Simulation summary

Calculations on a Ga atom (bonded to 4 O; 2.87 Å from the defect) at an O vacancy (charge +2; the missing O was bonded to 3 Ga; nearest metals Ga at 1.9 Å, Ga at 2.8 Å, Ga at 2.9 Å, Ga at 3.1 Å and Ga at 3.6 Å) in amorphous gallium zinc oxide with an atomic Ga:Zn ratio of 5:1 with HSE06 on r²SCAN geometries (remark: such values missed their lab check; a learned potential made the glass; includes a lasting rearrangement of the glass) yield a ⁷¹Ga quadrupolar coupling constant C_Q of -30.0 MHz.